Relaxed structures from a DFT study of the etch step (*N)3SiF + HCl(g) → (*N)2SiClF + *NH (HCl breaking the Si-N back bond) on amorphous Si3N4 with 4.3 NH2 and 4.3 NH per nm²

They can include metastable forms, forms that only their symmetry keeps from distorting, and reference structures, such as a clean host or a free molecule. Many lattices were held, and may come from another functional. Learned potentials proposed many of the starting structures, and made any amorphous part.

A slab (1 Cl, 1 F, 27 H, 45 N and 31 Si atoms), relaxed in r2SCAN+rVV10 with the first 39 atoms held:
105
Lattice="10.7284 0 0 0.5929 10.8538 0 0 0 22.5" pbc="T T F"
H 2.188 4.547 6
H 5.754 2.33 6.18
H 10.494 4.261 6.169
H 3.997 7.335 6.398
H 6.981 8.052 6.418
H 3.483 2.948 6.589
H 6.258 10.457 6.727
H 5.228 4.859 6.786
Si 1.007 4.577 6.898
H 1.956 8.568 7.009
H 10.335 1.802 7.179
N 3.734 6.919 7.282
Si 5.192 1.868 7.478
N 3.711 2.662 7.536
N 8.811 6.255 7.483
H 2.967 10.382 7.474
N 5.474 0.144 7.553
H 8.732 0.884 7.606
H 11.187 8.916 7.608
N 0.959 6.191 7.706
Si 7.428 7.49 7.714
N 8.138 0.096 7.828
Si 4.791 5.75 7.882
Si 2.231 7.385 7.867
N 10.335 8.554 8.019
N 1.193 3.546 8.275
Si 10.277 6.88 8.401
N 3.258 10.443 8.433
Si 10.619 2.415 8.501
N 6.178 6.616 8.522
Si 6.697 0.455 8.707
N 6.376 2.136 8.839
Si 2.889 3.427 8.774
Si 9.291 9.658 8.783
Si 8.696 4.95 8.914
N 7.897 8.588 8.904
N 9.094 3.269 8.985
N 3.942 4.813 9.137
N 2.371 7.853 9.543
Si 2.263 0.794 9.617
N 0.541 1.14 9.562
Si 3.487 9.263 9.634
Si 7.493 3.034 9.845
N 9.806 5.96 9.791
N 7.275 4.747 9.892
N 3.083 2.263 9.998
N 4.978 8.636 10.006
Si 6.636 8.917 10.043
Si 6.422 6.209 10.218
N 7.101 10.532 10.339
N 9.64 10.521 10.312
Si 3.934 5.098 10.818
N 3.414 10.561 10.814
Si 10.521 0.259 10.89
Si 1.958 7.088 11.097
N 7.031 7.594 11.11
N 4.999 6.3 11.214
N 2.298 5.354 11.256
N 7.783 2.477 11.472
Si 10.011 5.763 11.457
Si 8.417 10.326 11.511
Si 3.681 2.454 11.612
N 4.644 3.81 11.631
Si 4.695 7.945 11.632
N 0.955 9.673 11.607
N 10.512 4.123 11.85
N 11.111 7.044 11.781
N 3.02 8.004 12.135
N 4.735 1.264 12.234
N 10.488 1.363 12.256
Si 9.404 2.757 12.301
Si 1.448 4.225 12.255
Si 4.37 10.707 12.27
Si 10.625 8.577 12.433
N 8.956 8.853 12.365
N 8.719 6.032 12.532
Si 6.443 1.775 12.57
N 2.221 2.716 12.552
H 4.9 4.14 12.568
Si 7.893 7.515 12.575
N 5.235 9.28 12.606
Si 2.132 9.37 12.845
N 7.369 0.375 12.881
Si 1.275 1.401 13.176
H 8.562 5.315 13.238
N 2.319 0.001 13.315
H 5.773 9.118 13.457
H 7.95 10.723 13.755
N 6.231 2.766 13.937
N 9.008 3.196 13.923
N 1.577 5.038 13.918
H 1.109 5.947 13.905
N 0.85 8.819 13.875
H 6.698 3.655 14.037
N 7.008 7.667 14.037
H 2.621 5.223 14.155
H 5.305 2.845 14.336
H 6.279 6.982 14.259
H 8.323 2.621 14.404
H 9.828 3.235 14.517
F 0.845 1.878 14.648
Cl 4.464 5.5 14.569
H 1.202 4.476 14.682
H 0.928 8.256 14.709
H 7.557 7.851 14.867

A slab (1 F, 26 H, 45 N and 31 Si atoms), relaxed in r2SCAN+rVV10 with the first 39 atoms held:
103
Lattice="10.7284 0 0 0.5929 10.8538 0 0 0 22.5" pbc="T T F"
H 2.188 4.547 6
H 5.754 2.33 6.18
H 10.494 4.261 6.169
H 3.997 7.335 6.398
H 6.981 8.052 6.418
H 3.483 2.948 6.589
H 6.258 10.457 6.727
H 5.228 4.859 6.786
Si 1.007 4.577 6.898
H 1.956 8.568 7.009
H 10.335 1.802 7.179
N 3.734 6.919 7.282
Si 5.192 1.868 7.478
N 3.711 2.662 7.536
N 8.811 6.255 7.483
H 2.967 10.382 7.474
N 5.474 0.144 7.553
H 8.732 0.884 7.606
H 11.187 8.916 7.608
N 0.959 6.191 7.706
Si 7.428 7.49 7.714
N 8.138 0.096 7.828
Si 4.791 5.75 7.882
Si 2.231 7.385 7.867
N 10.335 8.554 8.019
N 1.193 3.546 8.275
Si 10.277 6.88 8.401
N 3.258 10.443 8.433
Si 10.619 2.415 8.501
N 6.178 6.616 8.522
Si 6.697 0.455 8.707
N 6.376 2.136 8.839
Si 2.889 3.427 8.774
Si 9.291 9.658 8.783
Si 8.696 4.95 8.914
N 7.897 8.588 8.904
N 9.094 3.269 8.985
N 3.942 4.813 9.137
N 2.371 7.853 9.543
Si 2.264 0.795 9.617
N 0.54 1.132 9.554
Si 3.485 9.261 9.63
Si 7.499 3.029 9.84
N 9.796 5.97 9.784
N 7.274 4.74 9.892
N 3.074 2.263 10.002
N 4.98 8.627 9.998
Si 6.638 8.917 10.039
Si 6.423 6.2 10.215
N 7.101 10.531 10.345
N 9.644 10.517 10.313
Si 3.922 5.095 10.825
N 3.428 10.56 10.81
Si 10.528 0.257 10.887
Si 1.964 7.065 11.104
N 7.034 7.59 11.099
N 5.011 6.285 11.247
N 2.298 5.341 11.277
Si 10.031 5.741 11.439
N 7.798 2.459 11.46
Si 8.425 10.332 11.51
Si 3.659 2.453 11.626
N 4.639 3.794 11.601
Si 4.701 7.946 11.615
N 0.965 9.67 11.6
N 10.521 4.109 11.784
N 11.109 7.043 11.763
N 3.034 7.992 12.144
N 4.744 1.273 12.249
N 10.498 1.35 12.254
Si 9.449 2.767 12.275
Si 4.38 10.709 12.267
Si 1.436 4.253 12.382
Si 10.635 8.569 12.42
N 8.959 8.856 12.37
Si 6.462 1.774 12.547
H 5.114 4.01 12.475
N 8.721 6.015 12.506
Si 7.918 7.503 12.541
N 2.224 2.706 12.59
N 5.257 9.279 12.592
Si 2.139 9.363 12.837
N 7.391 0.383 12.896
Si 1.282 1.388 13.198
H 8.576 5.321 13.231
N 2.932 10.835 13.314
H 5.771 9.117 13.453
H 7.896 10.682 13.736
N 6.234 2.898 13.82
N 9.103 3.192 13.926
N 0.855 8.81 13.868
N 1.335 4.881 13.991
N 7.035 7.629 14.032
H 1.172 5.876 14.077
H 7.054 3.358 14.198
H 9.917 3.659 14.328
H 6.421 6.856 14.265
H 8.891 2.397 14.521
H 5.518 2.706 14.505
H 2.061 4.589 14.632
F 0.834 1.736 14.69
H 0.943 8.178 14.651
H 7.616 7.828 14.838

A slab (1 Cl, 1 F, 27 H, 45 N and 31 Si atoms), relaxed in r2SCAN+rVV10 with the first 39 atoms held:
105
Lattice="10.7284 0 0 0.5929 10.8538 0 0 0 22.5" pbc="T T F"
H 2.188 4.547 6
H 5.754 2.33 6.18
H 10.494 4.261 6.169
H 3.997 7.335 6.398
H 6.981 8.052 6.418
H 3.483 2.948 6.589
H 6.258 10.457 6.727
H 5.228 4.859 6.786
Si 1.007 4.577 6.898
H 1.956 8.568 7.009
H 10.335 1.802 7.179
N 3.734 6.919 7.282
Si 5.192 1.868 7.478
N 3.711 2.662 7.536
N 8.811 6.255 7.483
H 2.967 10.382 7.474
N 5.474 0.144 7.553
H 8.732 0.884 7.606
H 11.187 8.916 7.608
N 0.959 6.191 7.706
Si 7.428 7.49 7.714
N 8.138 0.096 7.828
Si 4.791 5.75 7.882
Si 2.231 7.385 7.867
N 10.335 8.554 8.019
N 1.193 3.546 8.275
Si 10.277 6.88 8.401
N 3.258 10.443 8.433
Si 10.619 2.415 8.501
N 6.178 6.616 8.522
Si 6.697 0.455 8.707
N 6.376 2.136 8.839
Si 2.889 3.427 8.774
Si 9.291 9.658 8.783
Si 8.696 4.95 8.914
N 7.897 8.588 8.904
N 9.094 3.269 8.985
N 3.942 4.813 9.137
N 2.371 7.853 9.543
N 0.55 1.139 9.547
Si 2.268 0.791 9.621
Si 3.493 9.255 9.624
N 9.79 5.978 9.788
Si 7.496 3.032 9.851
N 7.275 4.747 9.891
N 3.082 2.255 9.999
N 4.982 8.624 9.99
Si 6.637 8.924 10.036
Si 6.419 6.202 10.222
N 7.096 10.537 10.333
N 9.642 10.55 10.292
Si 3.932 5.07 10.829
N 3.416 10.54 10.824
Si 10.514 0.296 10.87
Si 1.996 7.029 11.089
N 6.976 7.613 11.145
N 5.002 6.273 11.239
N 2.308 5.314 11.286
Si 10.019 5.737 11.442
N 7.797 2.482 11.474
Si 8.418 10.346 11.492
Si 3.67 2.447 11.624
N 4.663 3.777 11.596
Si 4.752 7.938 11.619
N 0.958 9.695 11.576
N 0.412 7.025 11.75
N 10.509 4.118 11.807
N 3.042 7.981 12.125
N 4.748 1.266 12.242
N 10.501 1.359 12.247
N 8.994 8.843 12.24
Si 9.434 2.769 12.299
Si 10.633 8.553 12.28
Si 4.396 10.711 12.28
Si 1.428 4.244 12.4
H 5.131 3.983 12.48
N 8.709 6.033 12.505
Si 6.472 1.749 12.569
N 2.234 2.709 12.58
Si 7.932 7.541 12.569
N 5.219 9.269 12.63
Si 2.198 9.391 12.72
N 7.324 0.311 12.876
Si 1.28 1.406 13.201
H 8.592 5.363 13.259
N 2.914 10.841 13.306
H 5.903 9.174 13.38
H 7.721 0.022 13.787
N 6.241 2.872 13.837
N 0.885 8.734 13.841
N 9.099 3.125 13.959
N 1.293 4.818 14.01
N 7.214 7.838 14.086
H 7.079 3.312 14.206
H 0.73 5.619 14.249
H 9.921 3.551 14.385
H 1.09 7.899 14.383
H 8.889 2.3 14.523
H 11.089 9.41 14.48
H 5.597 2.602 14.569
H 6.72 7.131 14.611
F 0.85 1.75 14.689
H 2.013 4.638 14.694
H 7.764 8.445 14.7
Cl 9.484 10.203 15.423

A slab (1 Cl, 1 F, 27 H, 45 N and 31 Si atoms), relaxed in r2SCAN+rVV10 with the first 39 atoms held:
105
Lattice="10.7284 0 0 0.5929 10.8538 0 0 0 22.5" pbc="T T F"
H 2.188 4.547 6
H 5.754 2.33 6.18
H 10.494 4.261 6.169
H 3.997 7.335 6.398
H 6.981 8.052 6.418
H 3.483 2.948 6.589
H 6.258 10.457 6.727
H 5.228 4.859 6.786
Si 1.007 4.577 6.898
H 1.956 8.568 7.009
H 10.335 1.802 7.179
N 3.734 6.919 7.282
Si 5.192 1.868 7.478
N 3.711 2.662 7.536
N 8.811 6.255 7.483
H 2.967 10.382 7.474
N 5.474 0.144 7.553
H 8.732 0.884 7.606
H 11.187 8.916 7.608
N 0.959 6.191 7.706
Si 7.428 7.49 7.714
N 8.138 0.096 7.828
Si 4.791 5.75 7.882
Si 2.231 7.385 7.867
N 10.335 8.554 8.019
N 1.193 3.546 8.275
Si 10.277 6.88 8.401
N 3.258 10.443 8.433
Si 10.619 2.415 8.501
N 6.178 6.616 8.522
Si 6.697 0.455 8.707
N 6.376 2.136 8.839
Si 2.889 3.427 8.774
Si 9.291 9.658 8.783
Si 8.696 4.95 8.914
N 7.897 8.588 8.904
N 9.094 3.269 8.985
N 3.942 4.813 9.137
N 2.371 7.853 9.543
N 0.539 1.135 9.545
Si 2.257 0.794 9.614
Si 3.479 9.259 9.632
N 9.79 5.982 9.79
Si 7.496 3.029 9.858
N 7.279 4.751 9.904
N 3.078 2.254 9.993
N 4.976 8.641 9.983
Si 6.623 8.935 10.006
Si 6.4 6.2 10.219
N 7.094 10.536 10.328
N 9.643 10.535 10.297
Si 3.929 5.065 10.829
N 3.383 10.549 10.823
Si 10.515 0.288 10.878
Si 2.023 7.041 11.103
N 4.986 6.274 11.22
N 6.906 7.648 11.165
N 2.312 5.319 11.294
Si 10.042 5.743 11.444
N 7.797 2.461 11.477
Si 8.416 10.316 11.485
Si 3.665 2.444 11.617
N 4.666 3.77 11.592
Si 4.814 7.948 11.629
N 0.943 9.686 11.596
N 10.511 4.115 11.797
N 0.432 7.027 11.754
N 3.079 8.01 12.133
N 4.73 1.249 12.229
N 10.499 1.359 12.247
N 8.97 8.804 12.239
Si 9.439 2.768 12.3
Si 10.618 8.539 12.297
Si 4.345 10.713 12.284
Si 1.429 4.242 12.401
H 5.123 3.982 12.481
N 8.76 6.055 12.535
Si 6.454 1.725 12.561
N 2.231 2.704 12.571
Si 7.888 7.505 12.575
N 5.219 9.293 12.691
Si 2.177 9.378 12.745
N 7.252 0.243 12.87
H 6.177 9.584 12.889
H 8.442 5.284 13.114
Si 1.27 1.411 13.21
N 2.889 10.834 13.318
H 7.763 0.061 13.758
N 6.239 2.833 13.836
N 0.865 8.727 13.857
N 9.092 3.116 13.954
N 1.293 4.818 14.007
N 6.998 7.455 14.021
H 7.076 3.274 14.207
H 0.716 5.609 14.246
H 6.285 8.128 14.26
H 9.89 3.587 14.378
H 1.062 7.909 14.426
H 8.935 2.274 14.518
H 11.094 9.464 14.472
H 5.582 2.581 14.563
F 0.877 1.803 14.691
H 2.005 4.636 14.697
H 7.511 7.185 14.85
Cl 9.747 10.592 15.31

A slab (1 F, 26 H, 45 N and 31 Si atoms), relaxed in r2SCAN+rVV10 with the first 39 atoms held:
103
Lattice="10.7284 0 0 0.5929 10.8538 0 0 0 22.5" pbc="T T F"
H 2.188 4.547 6
H 5.754 2.33 6.18
H 10.494 4.261 6.169
H 3.997 7.335 6.398
H 6.981 8.052 6.418
H 3.483 2.948 6.589
H 6.258 10.457 6.727
H 5.228 4.859 6.786
Si 1.007 4.577 6.898
H 1.956 8.568 7.009
H 10.335 1.802 7.179
N 3.734 6.919 7.282
Si 5.192 1.868 7.478
N 3.711 2.662 7.536
N 8.811 6.255 7.483
H 2.967 10.382 7.474
N 5.474 0.144 7.553
H 8.732 0.884 7.606
H 11.187 8.916 7.608
N 0.959 6.191 7.706
Si 7.428 7.49 7.714
N 8.138 0.096 7.828
Si 4.791 5.75 7.882
Si 2.231 7.385 7.867
N 10.335 8.554 8.019
N 1.193 3.546 8.275
Si 10.277 6.88 8.401
N 3.258 10.443 8.433
Si 10.619 2.415 8.501
N 6.178 6.616 8.522
Si 6.697 0.455 8.707
N 6.376 2.136 8.839
Si 2.889 3.427 8.774
Si 9.291 9.658 8.783
Si 8.696 4.95 8.914
N 7.897 8.588 8.904
N 9.094 3.269 8.985
N 3.942 4.813 9.137
N 2.371 7.853 9.543
Si 2.257 0.797 9.612
N 0.536 1.136 9.558
Si 3.474 9.262 9.64
Si 7.495 3.032 9.846
N 9.789 5.979 9.786
N 7.277 4.749 9.902
N 3.071 2.264 10
N 4.975 8.642 9.99
Si 6.623 8.93 10.008
Si 6.404 6.203 10.218
N 7.102 10.533 10.341
N 9.649 10.517 10.301
Si 3.922 5.078 10.826
N 3.399 10.566 10.813
Si 10.529 0.252 10.888
Si 2.003 7.069 11.115
N 6.937 7.641 11.147
N 4.994 6.276 11.226
N 2.307 5.335 11.29
Si 10.046 5.75 11.439
N 7.787 2.457 11.468
Si 8.434 10.29 11.487
Si 3.651 2.443 11.625
N 4.644 3.777 11.605
Si 4.783 7.949 11.631
N 0.961 9.664 11.603
N 10.518 4.107 11.769
N 0.413 7.032 11.761
N 3.079 8.019 12.143
N 4.725 1.25 12.24
N 10.474 1.345 12.259
Si 9.441 2.774 12.269
N 8.967 8.811 12.306
Si 4.33 10.704 12.282
Si 1.43 4.248 12.382
Si 10.64 8.547 12.408
Si 6.442 1.74 12.537
H 5.097 4.01 12.485
N 8.754 6.036 12.524
N 2.213 2.697 12.587
Si 7.893 7.487 12.563
N 5.222 9.287 12.696
Si 2.13 9.352 12.846
H 6.187 9.578 12.841
N 7.277 0.272 12.86
H 8.465 5.26 13.112
Si 1.261 1.387 13.202
N 2.899 10.834 13.324
N 6.252 2.817 13.841
H 8.188 10.837 13.773
N 9.095 3.227 13.911
N 0.844 8.791 13.866
N 1.3 4.856 13.995
N 6.979 7.416 14
H 1.074 5.839 14.085
H 7.034 3.368 14.171
H 6.228 8.042 14.246
H 9.913 3.694 14.308
H 8.855 2.463 14.534
H 5.524 2.666 14.522
H 2.051 4.616 14.628
H 0.93 8.159 14.648
F 0.805 1.74 14.69
H 7.381 6.958 14.803

A slab (1 Cl, 1 F, 27 H, 45 N and 31 Si atoms), relaxed in r2SCAN+rVV10 with the first 39 atoms held:
105
Lattice="10.7284 0 0 0.5929 10.8538 0 0 0 22.5" pbc="T T F"
H 2.188 4.547 6
H 5.754 2.33 6.18
H 10.494 4.261 6.169
H 3.997 7.335 6.398
H 6.981 8.052 6.418
H 3.483 2.948 6.589
H 6.258 10.457 6.727
H 5.228 4.859 6.786
Si 1.007 4.577 6.898
H 1.956 8.568 7.009
H 10.335 1.802 7.179
N 3.734 6.919 7.282
Si 5.192 1.868 7.478
N 3.711 2.662 7.536
N 8.811 6.255 7.483
H 2.967 10.382 7.474
N 5.474 0.144 7.553
H 8.732 0.884 7.606
H 11.187 8.916 7.608
N 0.959 6.191 7.706
Si 7.428 7.49 7.714
N 8.138 0.096 7.828
Si 4.791 5.75 7.882
Si 2.231 7.385 7.867
N 10.335 8.554 8.019
N 1.193 3.546 8.275
Si 10.277 6.88 8.401
N 3.258 10.443 8.433
Si 10.619 2.415 8.501
N 6.178 6.616 8.522
Si 6.697 0.455 8.707
N 6.376 2.136 8.839
Si 2.889 3.427 8.774
Si 9.291 9.658 8.783
Si 8.696 4.95 8.914
N 7.897 8.588 8.904
N 9.094 3.269 8.985
N 3.942 4.813 9.137
N 2.371 7.853 9.543
N 0.554 1.138 9.547
Si 2.276 0.796 9.611
Si 3.486 9.259 9.63
Si 7.492 3.038 9.836
N 9.793 5.964 9.792
N 7.271 4.743 9.887
N 3.084 2.264 9.998
N 4.981 8.631 9.995
Si 6.639 8.919 10.04
Si 6.421 6.205 10.22
N 7.106 10.535 10.337
N 9.649 10.554 10.297
Si 3.918 5.093 10.826
N 3.434 10.563 10.805
Si 10.546 0.251 10.868
Si 1.962 7.061 11.111
N 7.026 7.596 11.101
N 5.004 6.285 11.238
N 2.293 5.331 11.296
N 7.805 2.493 11.479
Si 10 5.764 11.46
Si 8.433 10.356 11.493
Si 3.673 2.452 11.616
N 4.655 3.793 11.593
Si 4.708 7.943 11.616
N 0.976 9.669 11.58
N 10.488 4.124 11.846
N 11.104 7.047 11.763
N 3.037 7.992 12.14
N 4.749 1.266 12.235
N 10.522 1.354 12.234
Si 9.461 2.744 12.204
N 8.967 8.888 12.319
Si 4.391 10.7 12.258
Si 1.432 4.254 12.415
Si 10.635 8.583 12.405
H 5.092 4.028 12.482
N 8.683 6.039 12.514
Si 6.448 1.788 12.57
N 2.24 2.71 12.58
Si 7.912 7.551 12.553
N 5.267 9.277 12.587
Si 2.14 9.358 12.832
N 7.409 0.409 12.891
Si 1.317 1.379 13.175
N 2.943 10.829 13.302
H 8.685 5.573 13.426
H 5.729 9.064 13.472
H 7.84 10.667 13.693
N 6.18 2.832 13.879
N 0.846 8.832 13.853
N 9.15 2.853 14.007
N 1.283 4.787 14.035
N 7.093 7.758 14.054
H 0.767 5.629 14.249
H 8.633 2.026 14.315
H 6.747 3.569 14.298
H 5.356 2.662 14.438
H 8.667 3.703 14.447
H 10.06 2.819 14.481
H 6.86 6.882 14.527
H 0.917 8.213 14.648
F 0.843 1.713 14.67
H 2.065 4.679 14.667
H 7.658 8.277 14.719
Cl 7.893 5.041 15.549

A slab (1 F, 26 H, 45 N and 31 Si atoms), relaxed in r2SCAN+rVV10 with the first 39 atoms held:
103
Lattice="10.7284 0 0 0.5929 10.8538 0 0 0 22.5" pbc="T T F"
H 2.188 4.547 6
H 5.754 2.33 6.18
H 10.494 4.261 6.169
H 3.997 7.335 6.398
H 6.981 8.052 6.418
H 3.483 2.948 6.589
H 6.258 10.457 6.727
H 5.228 4.859 6.786
Si 1.007 4.577 6.898
H 1.956 8.568 7.009
H 10.335 1.802 7.179
N 3.734 6.919 7.282
Si 5.192 1.868 7.478
N 3.711 2.662 7.536
N 8.811 6.255 7.483
H 2.967 10.382 7.474
N 5.474 0.144 7.553
H 8.732 0.884 7.606
H 11.187 8.916 7.608
N 0.959 6.191 7.706
Si 7.428 7.49 7.714
N 8.138 0.096 7.828
Si 4.791 5.75 7.882
Si 2.231 7.385 7.867
N 10.335 8.554 8.019
N 1.193 3.546 8.275
Si 10.277 6.88 8.401
N 3.258 10.443 8.433
Si 10.619 2.415 8.501
N 6.178 6.616 8.522
Si 6.697 0.455 8.707
N 6.376 2.136 8.839
Si 2.889 3.427 8.774
Si 9.291 9.658 8.783
Si 8.696 4.95 8.914
N 7.897 8.588 8.904
N 9.094 3.269 8.985
N 3.942 4.813 9.137
N 2.371 7.853 9.543
Si 2.263 0.795 9.617
N 0.54 1.132 9.554
Si 3.486 9.261 9.629
Si 7.499 3.029 9.84
N 9.795 5.97 9.784
N 7.273 4.74 9.891
N 3.074 2.263 10.003
N 4.98 8.627 10
Si 6.639 8.916 10.039
Si 6.424 6.199 10.216
N 7.101 10.53 10.345
N 9.644 10.518 10.313
Si 3.921 5.095 10.825
N 3.427 10.559 10.81
Si 10.529 0.257 10.887
Si 1.963 7.064 11.103
N 7.037 7.588 11.097
N 5.012 6.285 11.248
N 2.296 5.34 11.275
Si 10.03 5.74 11.439
N 7.799 2.459 11.46
Si 8.425 10.333 11.509
Si 3.658 2.453 11.626
N 4.638 3.794 11.601
Si 4.7 7.945 11.616
N 0.965 9.669 11.599
N 10.521 4.108 11.786
N 11.108 7.042 11.763
N 3.033 7.99 12.145
N 4.743 1.272 12.249
N 10.499 1.349 12.255
Si 9.449 2.767 12.277
Si 4.38 10.708 12.265
Si 1.436 4.254 12.383
Si 10.635 8.569 12.42
N 8.959 8.856 12.369
Si 6.462 1.774 12.547
H 5.113 4.01 12.475
N 8.716 6.011 12.502
Si 7.919 7.503 12.54
N 2.224 2.706 12.592
N 5.258 9.277 12.592
Si 2.138 9.362 12.837
N 7.391 0.384 12.896
Si 1.282 1.386 13.197
H 8.59 5.327 13.241
N 2.932 10.834 13.313
H 5.753 9.111 13.463
H 7.888 10.677 13.732
N 6.234 2.899 13.818
N 9.103 3.191 13.928
N 0.856 8.809 13.867
N 1.342 4.889 13.989
N 7.046 7.627 14.036
H 1.223 5.891 14.07
H 7.057 3.357 14.195
H 9.915 3.659 14.333
H 6.461 6.837 14.288
H 8.888 2.395 14.521
H 5.521 2.706 14.507
H 2.05 4.568 14.637
F 0.835 1.737 14.69
H 0.943 8.178 14.651
H 7.634 7.851 14.831
